Within r²SCAN, Al3La2Pt4 [#64] is found to have a ⟨q_Bader⟩(La) of 1.55 e, a ⟨q_Bader⟩(Pt) of -2.10 e and a ⟨q_Bader⟩(Al) of 1.77 e.

LaN4ReSr [#11] was studied in r²SCAN, where its N 2p orbital occupancy per atom equals 4.1 and its occupied N 2p band center relative to the valence band maximum equals -1.93 eV.

Within r²SCAN, F8Sr2Zr [#12] is found to have a ⟨q_Bader⟩(Sr) of 1.74 e, a ⟨q_Bader⟩(Zr) of 2.91 e and a ⟨q_Bader⟩(F) of -0.80 e.

Within r²SCAN+U shifted to the HSE06 gap, MnNa4O6Zn [#5] is found to have a long-wavelength refractive index of 3.29, a high-frequency dielectric constant of 10.8, a real part of the complex refractive index at 589 nm of 0.48, an optical birefringence (λ → ∞) of 1.041, a birefringence (λ = 589 nm) of 0.543 and a direct absorption edge (α = 1 μm⁻¹) of 0.93 eV.